DFT results

Within r²SCAN, a chemically disordered alloy of Al2.5In1.5C3 in R-3m, No. 166 is found to have a formation enthalpy of 0.3 eV/atom.
A chemically disordered alloy of La(RhxCo1−x)2Ge2 (x = 0.75) in I4/mmm, No. 139 was studied in r²SCAN, where its formation enthalpy equals -0.9 eV/atom.
triclinic ordered Sb2Se2.625S0.375 in P-1, No. 2 was studied in r²SCAN+rVV10, where its formation enthalpy equals -0.3 eV/atom.
A random alloy of NiAl0.733Zn0.267 in Pm-3m was studied in r²SCAN, where its formation enthalpy equals -0.6 eV/atom.